Computed values

According to r2SCAN, WRuPd (space group Cmcm) has a ⟨V$_{Bader}$⟩(W) of 14.0 Å^3, a ⟨V$_{Bader}$⟩(Ru) of 14.9 Å^3 and a ⟨V$_{Bader}$⟩(Pd) of 15.1 Å^3.
Experimentally, SbF3 (Ama2) has a refractive index of 1.667 (at 589 nm, greatest principal value) and a refractive index of 1.574 (at 589 nm, least principal value). At the r2SCAN+rVV10 shifted to the HSE06 gap level, SbF3 (space group R-3) shows a refractive index for 589 nm light polarised normal to the c axis of 1.59 and an index of refraction along c at a wavelength of 589 nm of 1.53.
According to r2SCAN shifted to the HSE06 gap, Sr2TiO3F2 (space group P4/nmm) has a static refractive index n(0) of 1.82, an ε$_{∞}$ of 3.30, an index of refraction n for 589 nm light of 1.85, a long-wavelength refractive-index anisotropy of 0.002, a birefringence Δn at 589 nm of 0.011 and an Abbe number of 34.
At the r2SCAN+rVV10 level, monoclinic C5H4AgN5O4 (space group P21/c) shows a main component V$_{zz}$ of the EFG tensor at Ag of -18.2 ×10²¹ V/m² and an Ag-site field-gradient asymmetry parameter of 0.26.
According to r2SCAN, Al$_{3}$Hf$_{5}$ (space group P6$_{3}$/mcm) has a ⟨V$_{Bader}$⟩(Hf) of 18.6 Å^3 and a ⟨V$_{Bader}$⟩(Al) of 22.7 Å^3.
At the r2SCAN level, RuSc$_{3}$C$_{4}$ (space group Immm) (remark: metallic, and in good metals electrons carry most of the heat) shows a K/μ of 1.59, a longitudinal sound velocity of 8.31 km/s, a transverse acoustic velocity of 4.86 km/s, an average sound velocity of 5.39 km/s, a Debye temperature θ$_{D}$ of 711 K and an amorphous limit of the lattice thermal conductivity of 2.0 W/(m K).
According to r2SCAN, Ca2ZnSnF8 (space group P2/m) has an effective mass m$_{n}$* for electrons 9° away from the a axis of 0.58 mₑ, an electron effective mass along a direction 9° from the reciprocal axis c* of 0.70 mₑ and an effective mass of electrons along the crystallographic b axis of 1.1 mₑ.
At the r2SCAN level, Ni$_{9}$Ti$_{10}$Sb$_{10}$ (space group P1) shows an E$_{f}$ of -0.56 eV per atom.
At the r2SCAN shifted to the HSE06 gap level, orthorhombic perovskite zinc metagermanate shows a static refractive index n(0) of 1.99, an ε$_{∞}$ of 3.95, an index of refraction n for 589 nm light of 2.02, a long-wavelength refractive-index anisotropy of 0.008, a birefringence Δn at 589 nm of 0.010 and an Abbe number of 43.
According to r2SCAN, KAgO (space group I4/mmm) has a m$_{e}$* of 0.70 mₑ.
According to r2SCAN shifted to the HSE06 gap, BiSO$_{4}$F (space group C2/m) has a static refractive index n(0) of 1.77, an ε$_{∞}$ of 3.14, an index of refraction n for 589 nm light of 1.80, a long-wavelength refractive-index anisotropy of 0.033, a birefringence Δn at 589 nm of 0.039 and an Abbe number of 41.
At the r2SCAN level, CuNiLaGe$_{2}$ (space group P4/nmm) shows a R at λ = 450 nm of 41 %, a R at λ = 550 nm of 40 %, a R at λ = 633 nm of 47 % and a R at λ = 650 nm of 48 %.
According to r2SCAN, CoFeMn$_{6}$ (space group P4/mmm) has an E$_{f}$ of -0.03 eV per atom.
According to r2SCAN, NiInGe (space group F-43m) has an optical dielectric constant (real part, 633 nm) of 8.7 and an imaginary relative permittivity (2nk) at 633 nm of 18.
According to r2SCAN, WZn$_{2}$AgO$_{6}$ (space group P1) has an E$_{f}$ of -1.55 eV per atom.
According to r2SCAN+rVV10, HgPbK$_{2}$Br$_{6}$ (space group R3) has a computed smallest direct gap of 2.29 eV and a computed E$_{g}$ (with SOC) of 1.57 eV.